Computed values

## triclinic In$_3$Bi$_3$Te$_2$Se$_4$ in P1
HSE06 results
remark: doubtful: the k-mesh, or the interpolation on it, may be too coarse
mixing enthalpy with respect to R3m InBiTe$_2$ and R3m InBiSe$_2$: 7.454 meV/atom